1. cristobalite-like GeSe2 in I-42d, B(i) center: DD-RSH-CAM (remark: a lower state may be missing; a further charge may be stable; this method missed its lab check) lowest stable charge state -3 e
2. clean tetragonal W2N(001) with the β-Mo2N structure, ordered monolayer of the amine C18H39N (R-NH2 → RNH2*, R = octadecyl), grafting density 3.64 molecules/nm², 2 per simulation cell: rev-vdW-DF2 (remark: not checked against measurements; the uncoated surface has a lower, rebuilt form) reaction energy per molecule relative to the uncoated surface and gas-phase molecules (negative = favorable) -2.85 eV, reaction energy per unit area relative to the uncoated surface and gas-phase molecules (negative = favorable) -10.4 eV/nm²
3. monoclinic ZrO2, Mn(Zr) center, charge -2, spin 5/2, about C1 symmetry, nucleus: Mn with 7 O at 2.09 to 2.45 Å, part of the defect and with the most spin: PBEsol on HSE06 geometries (remark: not checked against measurements) nuclear quadrupole coupling constant of ⁵⁵Mn 16.3 MHz
4. reaction [V(H2O)6]³⁺ + C2H4NO2⁻ ⇌ [V(C2H5NO2)(OH)(H2O)4]²⁺ + H2O in aqueous solution, ligand, in any protonation state: glycinate: ωB97M-V/C-PCM//B3LYP-D4 with no outer waters (remark: the same calculation in ωB97M-V/SMD missed its lab check) log10 of the stability constant at 25 °C 35.1
5. monolayer of WSe2, one impact of a neutral 5 eV O atom, incident along the normal, on a line that passes 0.51 Å from Se at the top and 1.48 Å from W 1.7 Å below the top, slab at 0 K, at the moment of the greatest force on the projectile: RPBE on r2SCAN geometries (remark: not checked against measurements; one trajectory, not a mean) potential energy with respect to the substrate at rest and the projectile at infinite separation 4.12 eV
6. HCl/Cl-covered δ-Ni2Si(100) (b < a < c, Ni-terminated, 5.7 Cl/nm²), A = 1.05 nm²: r2SCAN+rVV10//rev-vdW-DF2 (remark: the same calculation in rev-vdW-DF2 missed its lab check on clean surfaces; an adsorbed state may be short-lived) adsorbate binding energy (negative = attractive) -0.91 eV
7. regular Al-O bond near the interface of amorphous Al2O3 on SnO(001), 0.4 Å into the amorphous Al2O3 from interface 1, total charge 0, reaction: Al-O + H2 → Al-H + H-O: r2SCAN+rVV10 (remark: one path at one site in one model; an end point may not be fully relaxed; may include a change elsewhere in the stack; the products have a lower arrangement; only H's modes are counted, with one too many at the saddle; not checked against measurements) zero-point energy correction to the forward activation energy, with hydrogen -0.048 eV, ΔE_ZPE‡ (forward, D) -0.034 eV, ZPE(transition state) − ZPE(final state) for hydrogen -0.095 eV, ΔZPE‡_rev (D) -0.067 eV, ΔE_ZPE (reaction, H) 0.047 eV, zero-point energy contribution to ΔE of reaction, with deuterium 0.033 eV
8. gaseous Mo(NH3), name: amminemolybdenum: CCSD(T)//ωB97X-D3(BJ) (remark: not checked against measurements; a ground state's spin is unsure) EA_ad (anion is a loosely bound fragment complex) 0.65 eV
9. gas-phase dissociative ionization e⁻ + Mg(NHMe)(NEtMe) → Mg(NEtMe) + NHMe⁺ (rearranged) + 2 e⁻: CCSD(T)//ωB97X-D3(BJ) (remark: not checked against measurements) 0 K thermochemical limit for the reaction 9.22 eV
10. clean InN(10-10), reaction AlCl3(g) → AlCl2* + Cl* (dissociative adsorption; AlCl2 goes to the N atom and Cl to the In atom) at two bonded surface atoms (bare In and bare N), 1.61 nm² cell: r2SCAN+rVV10 (remark: the saddle may be that of another motion) Bader charge on the reacting In atom in the transition state 1.59 e, Bader charge on the reacting N atom in the transition state -1.90 e, Bader charge on the reacting Al atom in the transition state 2.43 e, Bader charge on the reacting Cl atom in the transition state -0.64 e
11. TiN in Fm-3m, cleavage fracture on a (100) plane decorated with Mn_Ti substitutional defects, 2.79 Mn/nm² (1 per 4 in-plane primitive cells), charge-neutral cell, cleavage between planes 2.12 Å apart, Ti and N outermost on both faces, Mn in the intact crystal before cleaving: r2SCAN Mn Bader charge 1.35 e, shortest Mn-N interatomic distance 2.147 angstrom, μ(Mn) 3.91 μB, length increase ΔL perpendicular to the sheet 0.05 angstrom
12. gaseous RuCp(CO), name: carbonyl(cyclopentadienyl)ruthenium: G0W0@ωB97X-D3(BJ)//ωB97X-D3(BJ) (remark: not checked against measurements) BE of occupied level 7 (levels counted from the highest, degeneracies grouped) 9.8 eV, BE of occupied level 8 (levels counted from the highest, degeneracies grouped) 10.4 eV, BE of occupied level 9 (levels counted from the highest, degeneracies grouped) 13.3 eV, BE of occupied level 10 (levels counted from the highest, degeneracies grouped) 13.9 eV, BE of occupied level 11 (levels counted from the highest, degeneracies grouped) 14.3 eV, BE of occupied level 12 (levels counted from the highest, degeneracies grouped) 14.7 eV